trigonal Se: calculated and measured properties

### Electronic dielectric constant
| source | value | notes |
|---|---|---|
| r²SCANh | 6.8 | calculated |
| r²SCAN0 | 5.64 | calculated |
| PBEsol | 23.4 | calculated |
| revPBE+D3 | 27.1 | calculated |
| r²SCAN, on the r²SCAN+D4 structure | 9.76 | calculated |
| PBE+D3 | 21.3 | calculated |
| PBE0 | 5.27 | calculated |
| r²SCAN+rVV10 | 10.8 | calculated |
| r²SCAN, on the r²SCAN+rVV10 structure | 10.7 | calculated |
| HSEsol | 8.71 | calculated |
| r²SCAN+D3 | 10.2 | calculated |
| HSE06 | 5.34 | calculated |
| r2SCAN | 8.18 | calculated |
| PBE | 9.51 | calculated |
| experiment | 12 | trigonal, along c, far-infrared reflectivity |

### Lattice constant a
| source | value | notes |
|---|---|---|
| HSEsol | 4.333 Å | calculated |
| PBE+D3 | 4.068 Å | calculated |
| PBE0 | 4.846 Å | calculated |
| LDA | 3.945 Å | calculated |
| r²SCANh | 4.587 Å | calculated |
| PBEsol | 4.031 Å | calculated |
| HSE06 | 4.849 Å | calculated |
| PBE | 4.53 Å | calculated |
| r²SCAN+rVV10 | 4.296 Å | calculated |
| PBE+D3(BJ) | 4.059 Å | calculated |
| revPBE+D3 | 3.965 Å | calculated |
| r2SCAN | 4.507 Å | calculated |
| r²SCAN+D3(BJ) | 4.316 Å | calculated |
| HSE06+D3 | 4.194 Å | calculated |
| experiment | 4.364 Å | hexagonal, 299 K, X-ray diffraction |
| experiment | 4.36 Å | gray (hexagonal) |
| experiment | 4.364 Å | metallic, hexagonal A8, 298 K |